With PBE, we obtain for AuCo₂Ge₂ in Pmma, orthorhombic a lattice parameter a of 5.215 angstrom, a cell length b of 3.853 angstrom and a c of 7.229 angstrom.